*Ta(NH)F4 → *Ta(HF)NF3 on ε-TaN(10-11) (N-terminated) by RPBE//rev-vdW-DF2 (remark: this method puts whole depositions too far uphill) -> reaction energy (each species adsorbed separately) 0.88 eV
otherwise clean Si(001)-2×1, calculated in a cell of four dimers, reaction H* + H* → H2(g) (recombinative desorption) at neighbouring atoms of two dimers in one row (Si-H and Si-H), A = 1.18 nm² per surface cell by HSE06-D3(BJ)//r²SCAN+rVV10 (remark: not checked against measurements; a bare dimer is flat rather than buckled in some state; a state with two lone dangling bonds may have a lower, spin-polarized form) -> reaction energy (to the separated products) 1.86 eV, reaction energy (to the adsorbed products, before desorption) 2.09 eV
hydroxylated α-cristobalite SiO2(101) (4.9 OH/nm², single silanols), etch step (*O)3HfF + HF(g) → (*O)2HfF2···*OH (HF adding across the Hf-O back bond; Hf in place of the reacting Si atom), simulation cell of 1.63 nm² by RPBE//r²SCAN+rVV10 (remark: not checked against measurements) -> adsorption energy before reaction (negative if bound) -0.36 eV, reaction energy (from the separated reactants to the product) -0.40 eV, reaction energy (from the separated reactants to the product, at the best site found) -0.91 eV
polar orthorhombic (Pca21) ZrO2 with Sr on 3.12% of the cation sites and compensating vacancies on 1.56% of the O sites, (111) epitaxial film, biaxial strain of 0%, alloy modelled by one Zr31SrO63 SQS, spatially uniform switching by oxygen transit through the metal planes, via Pbcm by DFT-PBEsol (remark: the same calculation in r2SCAN+rVV10 missed its lab check; real films switch at far lower fields) -> intrinsic coercive field from the path's steepest slope (forward) 16.3 MV/cm, intrinsic coercive field from the path's steepest slope (backward) 15.0 MV/cm
stepwise complex formation [ScF4(H2O)2]⁻ + F⁻ ⇌ [ScF5(H2O)]²⁻ + H2O in water by ωB97M-V/C-PCM//B3LYP-D4 with no outer waters (remark: the same calculation in ωB97M-V/SMD missed its lab check) -> log10 of the binding constant at 25 °C 10.1
stack of α-In2Se3 (fourfold side down), α-In2Se3 (fourfold side down) and α-In2Se3 (fourfold side up) (bottom to top) in AbBcA BaAcB AcBbA stacking, sites labeled bottom to top, uppercase for anions and lowercase for cations by r²SCAN+rVV10 (remark: not checked against measurements; rough, as the gap is nearly or fully closed) -> valence band maximum relative to the vacuum above (at 0.30 of the way from Γ to M) -5.277 eV, share of the valence band maximum on layer 1 from the bottom 0.00 %, share of the valence band maximum on layer 2 from the bottom 63 %, share of the valence band maximum on layer 3 from the bottom 37 %, conduction band minimum relative to the vacuum above (at Γ) -5.211 eV, share of the conduction band minimum on layer 1 from the bottom 90 %
hydroxylated monoclinic HfO2(-111), with 2.3 terminal OH and 2.3 bridging OH per nm², recoil ejection of OH from the surface, whole OH group kicked along the outward surface normal, 1 O–Hf bond to the surface, group's O atom 0.57 Å below the topmost atom, 1.31 nm² cell, 0 K by r²SCAN+rVV10 on r²SCAN geometries (remark: not checked against measurements) -> frozen-atom removal energy (to take neutral OH far away with every atom frozen) 6.04 eV
elementary step SiI3CH3* → SiI2CH3* + I* on the Si-terminated (210) surface of TiSi (cell with b < c < a) by harmonic transition-state theory on rev-vdW-DF2 (remark: this method missed its lab check on barriers; the saddle is mainly another motion than the bond's breaking) -> log10 of the backward rate constant in s⁻¹ (300 °C, per site at unit coverages) 4.2, log10 of the reaction probability per collision from the gas (300 °C) 0.0
isolated neutral C–Mo diatomic system, lowest-energy electronic solution found, vs. two non-interacting atoms by scalar-relativistic LDA (remark: not checked against measurements) -> interaction energy (0.4 Å apart) 996.2 eV, interaction energy (0.45 Å apart) 718.9 eV, interaction energy (0.5 Å apart) 531.9 eV, interaction energy (0.6 Å apart) 304.7 eV, interaction energy (0.7 Å apart) 176.2 eV, interaction energy (0.8 Å apart) 101.2 eV
H-covered diamond(001)-2×1, neutral P atom on C's site, 1.01 nm² cell by r²SCAN+rVV10 (remark: a carrier lies partly on the slab's underside; its electronic state is in doubt) -> mean length of the P atom's bonds to the host (in the third atomic layer (between the dimer rows)) 1.73 Å, mean length of the P atom's bonds to the host (in the third atomic layer (under a dimer row)) 1.70 Å, mean length of the P atom's bonds to the host (in the fourth atomic layer (between the dimer rows)) 1.72 Å, mean length of the P atom's bonds to the host (in the fourth atomic layer (under a dimer row)) 1.67 Å, mean length of the P atom's bonds to the host (in the sixth atomic layer) 1.69 Å, mean length of the P atom's bonds to the host (in the ninth atomic layer) 1.69 Å
a-Al2O3 slab with 7.2 surface OH per nm², GeH4 adsorbed, 1.11 nm² surface unit cell, gas-phase pressure of 10 Pa by transition-state theory on HSE06-D3(BJ)//r²SCAN+rVV10 (remark: not checked against measurements; includes a surface proton's move; one patch of a glass that a learned potential made; the slab has a lower form) -> log10 of the equilibrium fractional coverage by the intact molecule, ignoring reactions (250 °C) -6.4
SiCl4 on the Si-terminated (110) surface of Mo3Si by r²SCAN+rVV10//rev-vdW-DF2 (remark: the same calculation in rev-vdW-DF2 missed its lab check on binding energies) -> harmonic free energy of adsorption at 10 Pa (200 °C) 0.70 eV, harmonic free energy of adsorption at 10 Pa (300 °C) 0.93 eV, harmonic free energy of adsorption at 10 Pa (400 °C) 1.16 eV
perovskite compound SrTiO3, (001) film coherently strained to LaNiO3, space group I4cm, pseudocubic axes with a ≤ b by DFT (LDA) (remark: the same calculation in r2SCAN+rVV10 missed its lab check; the cell is polar, so this may be a frozen ferroelectric's response; r2SCAN+rVV10 missed a lab check of how strain shifts anatase's soft mode; omits the quantum motion that keeps real SrTiO3 non-polar) -> soft-mode frequency along a 155 cm-1, soft-mode frequency along b 155 cm-1, soft-mode frequency along c 165 cm-1, soft-mode share of the ionic permittivity along a 0.14, soft-mode share of the ionic permittivity along b 0.14, soft-mode share of the ionic permittivity along c 0.56
pseudomorphic magnesium on molybdenum (100) by RPBE (remark: the same calculation in r2SCAN+rVV10 missed its lab check on wetting) -> energy per atom to add monolayer 1 from the unstrained bulk metal (negative if it wets) -1.03 eV, energy per atom to add monolayer 2 from the unstrained bulk metal 0.04 eV, energy per atom to add monolayer 3 from the unstrained bulk metal 0.05 eV, change in surface energy from the first monolayer, against the bulk metal -1.64 J/m², binding energy per atom of the first monolayer against free atoms (positive if bound) 2.36 eV, energy per atom to bury the first monolayer under the substrate's top layer 2.75 eV
reaction 3 MoO2I2(g) + SiH(CH3)3(g) → Mo(s) + 2 MoOI3(g) + SiO(g) + 3 CO(g) + 5 H2(g) by ωB97M(2) with measured sublimation enthalpies (remark: the same calculation in ωB97M-V missed its lab check) -> reaction enthalpy at 298 K 6.82 eV
β-Si3N4, defect pair of boron at the silicon position and carbon at the silicon position, charge +1, spin 1, about Cs symmetry, nucleus: Si with 4 N at 1.70 to 1.81 Å, 1.81 Å from the atom with the most spin by DFT-HSE06 -> net spin on the atom (in its Voronoi cell) 0.005 electrons, net s spin on the atom (in its PAW sphere) -0.005 electrons, net p spin on the atom (in its PAW sphere) -0.012 electrons, net d spin on the atom (in its PAW sphere) 0.010 electrons
tin at the coincidence-lattice interface between the (110) face of Mo and the (001) face of TiN, 1 solute per 0.84 nm², 12:10 surface unit cell match, twist angle 26.2°, TiN strain -1.9% and -4.1% by DFT-r2SCAN (remark: this method missed its lab check; an idealized interface, with no sites tried inside the TiN; the fracture surfaces are metastable) -> Rice-Wang change in the work of separation per solute atom (negative if embrittling) (solute on the TiN fracture surface) 0.70 eV, change in the work of separation per area (solute on the TiN fracture surface) 0.13 J/m²
gas-phase reaction La(NEt2)3 → La(NEt2)2 + NEt2 by r²SCAN-D4//PBE0-D3(BJ) (remark: not checked against measurements) -> bond dissociation enthalpy at 298 K 311.0 kJ/mol
AlN in the flat-layer P6_3/mmc-type hexagonal structure (planarity imposed), 16.7% of cation sites occupied by B, in-plane lattice fixed to that of wurtzite (0001) at +2% biaxial strain, one Al40B8N48 special quasirandom structure by DFT (LDA) (remark: not checked against measurements) -> energy relative to the wurtzite film 283.8 meV per formula unit
first transition state in the aqueous cleavage of the Si-F bond of Si(OH)3-F by NH3, 3 further explicit waters, etchant at 1 mol/L, associative path; at this point: Si-N forms by B3LYP-D4/C-PCM -> Si-F distance (bond to the leaving group) 1.637 Å, magnitude of the imaginary frequency 80 cm-1, Si-N distance (forming bond) 2.677 Å, angle between the forming bond and the bond to the leaving group 175 degrees
GaN (No. 186), wurtzite-type, equal biaxial tensile strain parallel to (10-10), out-of-plane lattice parameter optimized by DFT-r2SCAN (remark: past the first instability in r2SCAN) -> in-plane normal stress (along [-12-10], at the highest stress, positive in tension) 34.7 GPa, in-plane normal stress (perpendicular to [-12-10] in the plane, at the highest stress, positive in tension) 32.5 GPa, shortest Ga-N distance (among the unstrained crystal's neighbours, at the highest stress) 1.94 Å, longest Ga-N distance (among the unstrained crystal's neighbours, at the highest stress) 2.35 Å
hydrogenated amorphous silicon, with 10% H (modelled as H12Si108), one triplet O2 molecule, at one cell's lowest site, centred 2.67 Å from the nearest atom of the undisturbed glass, closest contact O to H 2.56 Å by r²SCAN+rVV10 (remark: not checked against measurements; a learned potential made the glass; the search can miss sites where the gas takes an electron or reacts; for the intact gas, which may also react with the glass) -> solution energy (from the free gas, negative if bound) -0.35 eV, zero-point correction to the solution energy 0.01 eV
reaction Ti(N(CH3)2)4* → Ti(N(CH3)2)3* + N(CH3)2* on Si-terminated C54-TiSi2(111) by optB88-vdW//rev-vdW-DF2 (remark: this method puts whole depositions too far uphill) -> reaction energy (each species adsorbed separately) -0.29 eV
borophosphosilicate glass (BPSG) with 3 B and 2 P atoms per 14 Si atoms (Si28B6P4O75 cell), one Ar atom, most stable site in a single supercell, center 3.1 Å from the nearest unperturbed host atom, shortest guest–host distance d(Ar–O) = 3.19 Å, static by r²SCAN+rVV10 (remark: the glass is a bond-switching model) -> Bader charge of Ar 0.00 e, largest displacement of an atom of the glass 0.09 Å, strain energy of the glass 0.00 eV
gas-phase dissociative ionization e⁻ + WF5(OtBu) → WF4(OtBu) + F⁺ + 2 e⁻ by B2GP-PLYP-D3(BJ)//ωB97X-D3(BJ) (remark: not checked against measurements) -> thermochemical threshold energy at 0 K 22.50 eV
heavily Al-doped Si3Ge (P-4m2) with 1.56% substitution on the Ge sublattice (1.9×10²⁰ cm⁻³), neutral dopants arranged periodically in an ordered alloy, cell fixed to the undoped r2SCAN cell by DFT-r2SCAN (remark: not checked against measurements) -> change from spin-orbit coupling in the Fermi level's depth in the band (undoped host with as many holes in rigid bands) 0.035 eV
gas-phase reaction Al(hfac)Cl2 → Al(CF3)Cl2 + CF3C(O)CHCO, hfac: hexafluoroacetylacetonate by RPBE//PBE0-D3(BJ) (remark: not checked against measurements) -> reaction enthalpy at 298 K 266.9 kJ/mol
clean (110) surface of tungsten, reaction [C4H7O]* + MoOCl4 → Cl* + [C4H7O]MoOCl3* at a full inhibitor layer of butanal (bound by butanal → C4H7O* + ½ H2; 4.0 per nm²), 1.48 nm² surface unit cell, gas-phase pressure of 10 Pa by transition-state theory on optB88-vdW//r²SCAN+rVV10 (remark: not checked against measurements; from a constrained structure, not a true saddle; the adsorbed precursor is ionized, so this holds only at about one per cell; the product can fall back, so it assumes a further step that takes 1 s; the top may be a constrained point on the way into the layer; with estimated vibrations) -> log10 of the net rate per site in s⁻¹, ignoring competing reactions (250 °C) -0.2, log10 of the net rate per site in s⁻¹, ignoring competing reactions (400 °C) -3.3, log10 of the net rate per site in s⁻¹, ignoring competing reactions (550 °C) -5.2
wurtzite Al0.917Gd0.083N, 180° domain wall, (11-20) wall plane, armchair inversion domain boundary, single random configuration of 240 sites by HSE06 on r²SCAN+rVV10 geometries (remark: not checked against measurements) -> wall energy 235 mJ/m², mean barrier for the wall to move one step, held flat 273 mJ/m²
slab model of the orthorhombic Pca21 ZrO2 (001) surface (free-standing, 6 cation layers), polar direction c, strained -1.5% along both in-plane directions, compensating ions added per 26 Å² cell: 1 OH⁻ on the positive side, 1 H⁺ on the negative side by LDA on r²SCAN+rVV10 geometries (remark: not checked against measurements; rough, as the bare film leaves this phase) -> energy change from the bare film (per pair of charges put on the faces, taking up H2O, negative if favorable) -1.833 eV
second intermediate in the aqueous cleavage of the Si-O bond of Si(OH)3-OSi(OH)3 (a cluster model of SiO2) by water (helped by H2SO4), 3 further explicit waters, etchant at 1 mol/L, its parts already together, associative path; at this point: adduct by ωB97M-V/SMD//B3LYP-D4 -> Si-O Wiberg bond order (bond to the leaving group) 0.35, intrinsic atomic orbital charge on the central Si 1.89 e, intrinsic atomic orbital charge on the leaving O -0.85 e
Mg-Nb co-doped wurtzite GaN with 16.7% Mg and 8.33% Nb on the cation sites, σ = 0, monodomain, single SQS configuration, Ga36Mg8Nb4N48 by r²SCAN+rVV10 -> clamped-ion piezoelectric constant e33 -0.83 C/m², internal-strain part of the piezoelectric constant e33 1.91 C/m², clamped-ion elastic constant C33 415 GPa